ordered In$_{0.5}$Ga$_{0.25}$Al$_{0.25}$Sb (#25), +1.5% strain applied along the [010] axis by r²SCAN -> energy relative to the unstrained cell 1.571 meV/atom, uniaxial stress, positive in tension 1.042 GPa
NiCu$_{4}$ (#166), shear strain of +3.6% between the [1$\bar{1}$00] and [0001] directions by EAM (force field) -> energy relative to the unstrained cell 2.140 meV/atom, shear stress 1.581 GPa
Fe$_{2}$Co$_{5}$ (#139), -1% equibiaxial strain in (001) by r²SCAN (remark: doubtful) -> energy relative to the unstrained cell 1.697 meV/atom, mean in-plane stress, positive in tension -2.076 GPa
ordered Ge$_{0.25}$Si$_{0.75}$O$_{2}$ (#12), +1% equibiaxial strain in (010) by PET-MAD-S 1.6 (machine-learned potential) -> energy relative to the unstrained cell 2.347 meV/atom, mean in-plane stress, positive in tension 4.470 GPa
molybdenum(IV) sulfide, 2D sheet, -1.6% in-plane uniaxial strain perpendicular to the shortest lattice vector by SevenNet-l3i5 (machine-learned potential) -> energy relative to the unstrained cell 2.185 meV/atom, uniaxial stress, positive in tension -1.492 N/m
ordered Ba$_{0.75}$Sr$_{0.25}$O (#221), shear strain of +2.25% between the [110] and [001] directions by rigid-ion Morse (force field) -> energy relative to the unstrained cell 0.601 meV/atom, shear stress 0.429 GPa
YMnBi2 (I4/mmm), +4.5% biaxial strain in the (100) plane by MACE-MPA-0 (machine-learned potential) -> energy relative to the unstrained cell 22.83 meV/atom, mean in-plane stress, positive in tension 2.950 GPa
InGaZnO4 (R3m), +0.75% biaxial strain in the (0001) plane by PBE -> energy relative to the unstrained cell 1.025 meV/atom, mean in-plane stress, positive in tension 1.800 GPa